Sc₄HfTiO₁₀ (Cm), neutral missing scandium atom (site 3 of 4), 48-atom cell, chemical potentials of the pure elements; BEEF-vdW (remark: doubtful: it includes the strain energy of another functional's geometry); formation energy E_f: 13.69 eV
TaMnIrRh (I4̄m2), neutral missing manganese atom, 32-atom cell, chemical potentials of the pure elements; PBEsol; formation energy E_f: 1.78 eV
LiSrBi (Pnma), neutral missing bismuth atom, 24-atom cell, chemical potentials of the pure elements; TPSS (remark: doubtful: it includes the strain energy of another functional's geometry); formation energy E_f: 3.65 eV
Hf4NO (P-1), neutral N vacancy, 36-atom cell, from the pure elements; r2SCAN; formation energy E_f: 3.76 eV
In3Al3N4P2 (P1), neutral N vacancy (next to 1 Al), 24-atom cell, from the pure elements; LDA (remark: doubtful: it includes the strain energy of another functional's geometry); formation energy E_f: 2.74 eV
LiZnCl₃ (C2/m), neutral native chlorine interstitial, 30-atom cell, chemical potentials of the pure elements; MACE-MPA-0+D3(BJ) (machine-learned potential) (remark: doubtful); formation energy E_f: 0.44 eV
Pt₃Ag₄ (R3), neutral interstitial nitrogen atom, 28-atom host supercell, Ag-rich regime; r²SCAN-L (remark: doubtful: it includes the strain energy of another functional's geometry); formation energy E_f: 2.54 eV
Ag₃Al₅ (P2/m), neutral missing aluminum atom (next to 4 Ag and 8 Al), 32-atom host supercell, Ag-rich regime; PBEsol; formation energy E_f: 0.68 eV